Simulation summary

| crystal | space group | functional | shear modulus [GPa] | Young's modulus [GPa] |
|---|---|---|---|---|
| W2ReSi6 | Fmmm | r²SCAN | 180 | 430 |
| In2AlN3 | Imm2 | r²SCAN | 75 | 194 |
| GdCuMg7Hg23Te32 | Cm | r2SCAN+rVV10 | 12 | 34 |
| MgCoGa2 | P21/c | r²SCAN | 63 | 156 |
| Ni2GeSi3 | R3m | r²SCAN | 53 | 143 |
| RbAgPtS3 | P21/m | r²SCAN | 15 | 40 |
| LiGeSi2As3 | Pnma | r2SCAN+rVV10 | 17 | 43 |
| HfCoGa | P-62m | r²SCAN | 80 | 205 |
| SbAsS3 | P21/c | r2SCAN+rVV10 | 14 | 35 |
| WMo2GaSi5 | P1 | r²SCAN | 164 | 392 |
| Hf2GaSnB2 | Imm2 | r²SCAN | 99 | 241 |
| Ca2MgAgCd2As4 | C2/m | r²SCAN | 28 | 72 |
| MoCo2Zn | Fm-3m | r²SCAN | 97 | 253 |
| BaBiSbTe | R3m | r2SCAN+rVV10 | 23 | 57 |
| Ta5Ni13Pd2 | I4/mmm | r²SCAN | 100 | 263 |
| Ca5Mg4N6 | C2/m | r²SCAN | 43 | 112 |